DFT results

- Cs2 I6 Sn1 [Fm-3m]: r2SCAN+rVV10 shear modulus 7 GPa, elastic modulus (E) 19 GPa
- lizardite (Mg<sub>3</sub>Si<sub>2</sub>O<sub>5</sub>(OH)<sub>4</sub>) [P31m]: r2SCAN shear modulus 34 GPa, elastic modulus (E) 88 GPa [observed: Mg3Si2O5(OH)4 (chrysotile): Young's modulus = 160 GPa (asbestos fibre, tensile)]